First-principles data

Within r2SCAN+rVV10, non-crystalline Zr–Ti–Al–O (19.3 at.% Zr, 7.9 at.% Ti, 7.3 at.% Al and 65.5 at.% O) (remark: a learned potential made the glass) is found to have a specific heat capacity in the harmonic approximation at 100 K of 0.192 kJ/(kg K), a specific heat capacity in the harmonic approximation at 150 K of 0.312 kJ/(kg K), a specific heat capacity in the harmonic approximation at 200 K of 0.409 kJ/(kg K), a specific heat capacity in the harmonic approximation at 250 K of 0.482 kJ/(kg K), a specific heat capacity in the harmonic approximation at 300 K of 0.537 kJ/(kg K) and a specific heat capacity in the harmonic approximation at 400 K of 0.607 kJ/(kg K).

non-crystalline Si–Al–O (31.9 at.% Si, 1.7 at.% Al and 66.4 at.% O) was studied in r2SCAN+rVV10 (remark: a learned potential made the glass; the cells have voids), where its specific heat capacity in the harmonic approximation at 500 K equals 0.971 kJ/(kg K) and its specific heat capacity in the harmonic approximation at 600 K equals 1.04 kJ/(kg K).

amorphous Hf56Zr44 oxide was studied in r2SCAN+rVV10 (remark: a learned potential made the glass), where its specific heat capacity in the harmonic approximation at 100 K equals 0.133 kJ/(kg K), its specific heat capacity in the harmonic approximation at 150 K equals 0.204 kJ/(kg K), its specific heat capacity in the harmonic approximation at 200 K equals 0.259 kJ/(kg K), its specific heat capacity in the harmonic approximation at 250 K equals 0.300 kJ/(kg K), its specific heat capacity in the harmonic approximation at 300 K equals 0.330 kJ/(kg K) and its specific heat capacity in the harmonic approximation at 400 K equals 0.368 kJ/(kg K).

non-crystalline Pb–Te–O (20 at.% Pb, 20 at.% Te and 60 at.% O) was studied in r2SCAN+rVV10 (remark: a learned potential made the glass), where its specific heat capacity in the harmonic approximation at 100 K equals 0.158 kJ/(kg K), its specific heat capacity in the harmonic approximation at 150 K equals 0.201 kJ/(kg K), its specific heat capacity in the harmonic approximation at 200 K equals 0.231 kJ/(kg K), its specific heat capacity in the harmonic approximation at 250 K equals 0.253 kJ/(kg K), its specific heat capacity in the harmonic approximation at 300 K equals 0.269 kJ/(kg K) and its specific heat capacity in the harmonic approximation at 400 K equals 0.289 kJ/(kg K).

amorphous Si71Li29 oxide was studied in r2SCAN+rVV10 (remark: a learned potential made the glass), where its specific heat capacity in the harmonic approximation at 500 K equals 1.09 kJ/(kg K) and its specific heat capacity in the harmonic approximation at 600 K equals 1.16 kJ/(kg K).

a-FeCoSiP (atomic ratio Fe:Co:Si:P = 34:28:14:24) was studied in r2SCAN (remark: a learned potential made the glass), where its specific heat capacity in the harmonic approximation at 100 K equals 0.239 kJ/(kg K), its specific heat capacity in the harmonic approximation at 150 K equals 0.345 kJ/(kg K), its specific heat capacity in the harmonic approximation at 200 K equals 0.407 kJ/(kg K), its specific heat capacity in the harmonic approximation at 250 K equals 0.445 kJ/(kg K), its specific heat capacity in the harmonic approximation at 300 K equals 0.468 kJ/(kg K) and its specific heat capacity in the harmonic approximation at 400 K equals 0.494 kJ/(kg K).

Within r2SCAN+rVV10, non-crystalline GaGeSbSe (atomic ratio Ga:Ge:Sb:Se = 6:25:14:55) (remark: a learned potential made the glass) is found to have a specific heat capacity in the harmonic approximation at 100 K of 0.215 kJ/(kg K), a specific heat capacity in the harmonic approximation at 150 K of 0.254 kJ/(kg K), a specific heat capacity in the harmonic approximation at 200 K of 0.273 kJ/(kg K), a specific heat capacity in the harmonic approximation at 250 K of 0.282 kJ/(kg K), a specific heat capacity in the harmonic approximation at 300 K of 0.288 kJ/(kg K) and a specific heat capacity in the harmonic approximation at 400 K of 0.293 kJ/(kg K).

non-crystalline Si–B–Ca–O–N (36.3 at.% Si, 2.5 at.% B, 2.5 at.% Ca, 18.8 at.% O and 40 at.% N) was studied in r2SCAN+rVV10 (remark: a learned potential made the glass), where its specific heat capacity in the harmonic approximation at 500 K equals 0.961 kJ/(kg K) and its specific heat capacity in the harmonic approximation at 600 K equals 1.03 kJ/(kg K).